| crystal | symmetry | functional | V/N [Å3/atom] |
|---|---|---|---|
| MnRh2Bi | Fm-3m | r2SCAN | 16.6 |
| Eu(OH)I2 | P21/m | r2SCAN | 26.6 |
| Cu3MnO4 | Pmma | r2SCAN | 10.9 |
| FeThI5Br | C2/m | r²SCAN+U | 46.5 |
| Ag4GeS4 | P-421c | PBE | 20.2 |
| HfTiO4 | P2/c | PBE | 11.4 |
| CaGe(BO3)2 | R-3 | r2SCAN | 10.0 |
| AgAuI2 | C2/m | r²SCAN+rVV10 | 31.9 |
| MgSnO3 | P-31c | r2SCAN | 11.6 |
| Eu(PF6)Br | R3m | r²SCAN+rVV10 | 16.3 |
| Mg5O3(TeO3)2 | P1 | r²SCAN+rVV10 | 13.1 |
| BiAu3O2Br2 | C2/m | r²SCAN+rVV10 | 21.5 |
| Li2SrTiSe4 | Fddd | PBE | 25.4 |
| LuMnFe | P-3m1 | r2SCAN | 16.7 |
| KNiSnO4 | C2 | r²SCAN+U | 14.4 |
| Sr2Mn5Sb4F2 | P-4m2 | r2SCAN | 23.4 |